DFT results

At the rVV10 level, GeH₃F₂NOS (space group #2) (at 0.5 GPa) shows a cell volume per atom of 12.9 Å³/atom.